the interface of β-(AlₓGa₁₋ₓ)₂O₃ (x = 0.375) with β-(AlₓGa₁₋ₓ)₂O₃ (x = 0.75) (substrate: β-Al₀.₇₅Ga₁.₂₅O₃(010)) was studied in a dielectric-dependent hybrid with spin–orbit coupling (remark: this method failed a lab check: barrier for holes), where its barrier height for holes going from β-Al₀.₇₅Ga₁.₂₅O₃ to β-Al₁.₅Ga₀.₅O₃ equals 0.157 eV. crystalline Ti3Mg on amorphous HfO2 with 2 O/nm² between them was studied in r2SCAN with HSE06 band edges (remark: a learned potential made the glass; doubtful), where its Schottky barrier to the valence band equals 4.555 eV. Within dielectric-dependent PBE0, amorphous Mg0.7Er0.3O1.15 on GaN (remark: a learned potential made the glass; 4f levels left out) is found to have a calculated gate dielectric bandgap of 5.670 eV. a Hf₃Rh₅/AlN(0001) stack was studied in r²SCAN, where its interfacial energy equals 2.25 J/m^2. Within dielectric-dependent PBE0, amorphous Ti0.9Ca0.1O1.9 on GaN (remark: a learned potential made the glass) is found to have a calculated gate dielectric bandgap of 4.566 eV. I-42d ZnGeP2(110) on F-43m AlSb(110) was studied in r2SCAN+rVV10, where its work of separation equals 1.03 J/m^2, its shortest nearest-neighbour distance across the interface equals 2.41 Å and its interface dipole (ID) equals 0.45 eV. Within r2SCAN with HSE06 band edges, Pt7Cu on AlGaN2(0001) (remark: this method failed its lab check) is found to have a Schottky barrier to the conduction band of 2.54 eV and a Schottky barrier to the valence band of 1.64 eV. Within r2SCAN with HSE06 band edges, a Rh/3C-SiC(001) stack (remark: this method failed its lab check) is found to have a Schottky barrier to the conduction band of 0.86 eV and a Schottky barrier to the valence band of 1.36 eV. Pna21 CdP2(100) on Pbcn Rh2O3(100) was studied in r2SCAN+rVV10, where its work of separation equals 2.06 J/m^2, its shortest nearest-neighbour distance across the interface equals 2.22 Å and its interface dipole (ID) equals -0.91 eV. the interface between Ag(001) and Sr-terminated SrHfO₃(010) was studied in r2SCAN+rVV10 with HSE06 band edges, where its Schottky barrier to the conduction band equals 2.96 eV. Within HSE06 with spin–orbit coupling, Hg0.125Zn0.6875Cd0.1875S/Ge on Ge(110) is found to have a barrier height for holes going from Hg₀.₁₂₅Zn₀.₆₈₇₅Cd₀.₁₈₇₅S to Ge of -1.921 eV, a calculated band gap of Hg₀.₁₂₅Zn₀.₆₈₇₅Cd₀.₁₈₇₅S of 2.281 eV and a calculated band gap of Ge of 0.716 eV. GaN with an a-Ta₀.₇Ca₀.₃O₁.₄₉N₀.₃₇ overlayer was studied in dielectric-dependent PBE0 (remark: a learned potential made the glass), where its calculated gate dielectric bandgap equals 4.607 eV. Within dielectric-dependent PBE0, GaN with an a-Dy₀.₉Al₀.₁O₁.₅ overlayer (remark: a learned potential made the glass; 4f levels left out) is found to have a calculated gate dielectric bandgap of 5.595 eV. crystalline NiW/a-ZrO₂, with 2 interfacial O atoms per nm² was studied in r²SCAN (remark: a learned potential made the glass; this method failed its lab check), where its effective workfunction Φ_eff equals 4.228 eV. InGaAs₂ with an a-HfTiO₄ overlayer was studied in dielectric-dependent PBE0 (remark: a learned potential made the glass; this method failed its lab check), where its calculated gate dielectric bandgap equals 5.129 eV. LiZnN(110) covered by AlAs(110) was studied in r2SCAN+rVV10, where its work of separation equals 1.16 J/m^2, its shortest nearest-neighbour distance across the interface equals 1.84 Å and its interface dipole (ID) equals 1.56 eV. crystalline Pt₃Ir/a-Al₂O₃, with 7 interfacial O atoms per nm² was studied in r²SCAN (remark: a learned potential made the glass; this method failed its lab check), where its effective workfunction Φ_eff equals 6.887 eV. a TaSi₂/Si(110) stack, with H segregation was studied in r2SCAN with HSE06 band edges (remark: this method failed its lab check), where its Schottky barrier to the conduction band equals 0.48 eV and its Schottky barrier to the valence band equals 0.64 eV. Within r2SCAN with HSE06 band edges, a VNi₂Ga/AlGaSb₂(001) stack (remark: this method failed its lab check) is found to have a Schottky barrier to the conduction band of 0.50 eV and a Schottky barrier to the valence band of 0.34 eV. a FeGe/ZnO(0001) stack was studied in r2SCAN with HSE06 band edges (remark: this method failed its lab check), where its Schottky barrier to the conduction band equals 0.23 eV and its Schottky barrier to the valence band equals 2.27 eV. Er(101̄1) covered by Zr₃AlN(001) was studied in r2SCAN+rVV10, where its work of separation equals 2.68 J/m^2, its shortest nearest-neighbour distance across the interface equals 2.94 Å and its contact potential difference Φ(Zr₃AlN) − Φ(Er) equals 0.60 eV. tetragonal BaTiO₃(100) covered by ZrTe₂(0001) was studied in r2SCAN+rVV10, where its shortest nearest-neighbour distance across the interface equals 3.46 Å and its interface dipole (ID) equals 1.80 eV. the interface between Ta(110) and Li₃PO₄(010) was studied in r2SCAN+rVV10, where its film–substrate separation equals 2.36 Å. a TaB/β-Ga₂O₃(010) stack was studied in r2SCAN with HSE06 band edges (remark: this method failed its lab check), where its Schottky barrier to the conduction band equals 0.04 eV and its Schottky barrier to the valence band equals 4.14 eV. Within r2SCAN+rVV10, the 2D heterostructure PtSe₂/SnSe₂ is found to have a binding energy Eb of 13.77 meV/Å², an interfacial distance of 3.438 Å and an interfacial dipole shift of 0.054 eV. the interface of CdₓMg₁₋ₓS (x = 0.875) with Hg₀.₄₃₇₅Zn₀.₁₂₅Mg₀.₄₃₇₅S₀.₇₅Te₀.₂₅ (substrate: InP(001)) was studied in HSE06 with spin–orbit coupling, where its barrier height for electrons going from Cd₀.₈₇₅Mg₀.₁₂₅S to Hg₀.₄₃₇₅Zn₀.₁₂₅Mg₀.₄₃₇₅S₀.₇₅Te₀.₂₅ equals -0.159 eV, its barrier height for holes going from Cd₀.₈₇₅Mg₀.₁₂₅S to Hg₀.₄₃₇₅Zn₀.₁₂₅Mg₀.₄₃₇₅S₀.₇₅Te₀.₂₅ equals -0.730 eV, its calculated band gap of Cd₀.₈₇₅Mg₀.₁₂₅S equals 2.309 eV and its calculated band gap of Hg₀.₄₃₇₅Zn₀.₁₂₅Mg₀.₄₃₇₅S₀.₇₅Te₀.₂₅ equals 1.420 eV. Within r²SCAN, CrMn/a-SiO₂ (remark: a learned potential made the glass) is found to have an effective workfunction Φ_eff of 4.163 eV and a metal work function after separation from the dielectric of 4.201 eV. Within HSE06 with spin–orbit coupling, the interface of Si₁₋ₓGeₓ (x = 0.15625) with Si₁₋ₓSnₓ (x = 0.0625) (substrate: Si₀.₅Ge₀.₅(001)) is found to have a barrier height for electrons going from Si₀.₈₄₃₇₅Ge₀.₁₅₆₂₅ to Si₀.₉₃₇₅Sn₀.₀₆₂₅ of 0.012 eV, a barrier height for holes going from Si₀.₈₄₃₇₅Ge₀.₁₅₆₂₅ to Si₀.₉₃₇₅Sn₀.₀₆₂₅ of -0.002 eV, a calculated band gap of Si₀.₈₄₃₇₅Ge₀.₁₅₆₂₅ of 0.849 eV and a calculated band gap of Si₀.₉₃₇₅Sn₀.₀₆₂₅ of 0.859 eV. Cmc21 Ag2GeS3(110) on Pnma YF3(010) was studied in r2SCAN+rVV10, where its work of separation equals 0.28 J/m^2, its shortest nearest-neighbour distance across the interface equals 1.92 Å and its interface dipole (ID) equals 0.42 eV. the interface of In₀.₁₂₅Al₀.₈₇₅As₀.₆₂₅Sb₀.₃₇₅ with In₀.₆₂₅Al₀.₁₂₅Ga₀.₂₅As (substrate: InP(001)) was studied in HSE06 with spin–orbit coupling, where its barrier height for electrons going from In₀.₁₂₅Al₀.₈₇₅As₀.₆₂₅Sb₀.₃₇₅ to In₀.₆₂₅Al₀.₁₂₅Ga₀.₂₅As equals -0.866 eV, its barrier height for holes going from In₀.₁₂₅Al₀.₈₇₅As₀.₆₂₅Sb₀.₃₇₅ to In₀.₆₂₅Al₀.₁₂₅Ga₀.₂₅As equals 0.008 eV, its calculated band gap of In₀.₁₂₅Al₀.₈₇₅As₀.₆₂₅Sb₀.₃₇₅ equals 1.588 eV and its calculated band gap of In₀.₆₂₅Al₀.₁₂₅Ga₀.₂₅As equals 0.730 eV. a ZrSi₂/InGaP₂(110) stack was studied in r2SCAN with HSE06 band edges (remark: this method failed a lab check: a barrier's change between two contacts on one III–V crystal; this method failed a lab check: a barrier's change between two nitrides or other such compounds on Si or Ge), where its Schottky barrier to the conduction band equals 0.70 eV and its Schottky barrier to the valence band equals 1.03 eV. Within HSE, F-43m InAs(110) on F-43m GaSb(110) (remark: this method missed its lab check) is found to have a barrier height for electrons going from GaSb to InAs of -0.96 eV. In experiments on the interface of GaSb with InAs, the conduction band offset is 0.88 eV (in size).